{"formula": "low-density amorphous InGaZnO4 (5.53 g/cm³)", "case": "O atom (bonded to 1 In, 1 Ga and 1 Zn; 2.68 Å from the defect) at an O vacancy holding two H (charge +2; as one H on metal and a hydroxyl; the missing O was bonded to 1 Ga and 2 Zn; nearest metals Ga at 2.1 Å, Zn at 2.2 Å, Zn at 2.5 Å, Zn at 3.3 Å and Ga at 3.9 Å)", "xc": "r2SCAN", "remark": "not checked against measurements; a learned potential made the glass; without the cell's charged background, about 0.2 eV higher per unit of positive charge; with the core hole its sign may differ", "initial-state O 1s core-level binding energy shift relative to the O average in the defect-free film [eV]": -0.52, "initial-state contribution to the O 1s binding energy shift, referenced to the same atom with no defect present [eV]": -0.05}
{"formula": "amorphous SiO2 with 4.1 OH per nm²", "case": "(cyclopentadienyl)tris(dimethylamido)hafnium adsorbed on a full inhibitor layer of butyltrihydroxysilane (bound by Si(nBu)(OH)3 + H* → SiC4H11O2* + H2O; 2.8 per nm²), less one molecule per cell,, 1.45 nm² cell", "xc": "ωB97M-V//r²SCAN+rVV10", "remark": "not checked against measurements; a better pose may have been missed; one patch of a glass that a learned potential made; the slab has a lower form", "adsorption energy for molecular (undissociated) adsorption, negative if favorable [eV]": -0.95}